Computed values

LiF (100), reaction Li* + DME(g) → Li(DME)* (DME = 1,2-dimethoxyethane) at a top Li atom (originally bonded to 5 F), 1.18 nm² slab cell
functional: HSE06-D3(BJ)//r2SCAN+rVV10
remark: not checked against measurements
reaction energy ΔE for taking up the ligand: -0.76 eV